First-principles data

formula	space group	functional	energy of formation [eV per atom]
SrHfTeO6	P312	GGA-PBEsol	-2.5